Computed values

At the harmonic transition-state theory on r2SCAN+rVV10//rev-vdW-DF2 level, the reaction SiH3CH3* → SiH2CH3* + H* on Si-terminated PtSi(011) (axes b < a < c) precovered with 3.8 CH2CHCH2 per nm² (surface cell area 1.58 nm²) (remark: the same calculation in rev-vdW-DF2 missed its lab check on clean surfaces' barriers) shows a base-10 logarithm of the forward reaction rate constant in s⁻¹ at 200 °C of 1.8, a base-10 logarithm of the forward reaction rate constant in s⁻¹ at 300 °C of 3.4, a base-10 logarithm of the forward reaction rate constant in s⁻¹ at 400 °C of 4.6, a log10 of the reverse rate coefficient in s⁻¹ per surface site at 300 °C, for unit coverages of the reacting species of 1.1 and a log10 of the reactive sticking probability at 300 °C, assuming no blocking by the layer of -8.7.
According to harmonic transition-state theory on RPBE//rev-vdW-DF2, the reaction Co(tmeda)(C2H5)Cl* → Co(tmeda)(C2H4)Cl* + H* on Co(0001) (tmeda: tetramethylethylenediamine) (remark: the barrier may be far too high, as the path may not begin at the reactant's lowest pose; further bonds break past the saddle) has a base-10 logarithm of the forward reaction rate constant in s⁻¹ at 200 °C of -8.7, a base-10 logarithm of the forward reaction rate constant in s⁻¹ at 300 °C of -5.1 and a base-10 logarithm of the forward reaction rate constant in s⁻¹ at 400 °C of -2.6.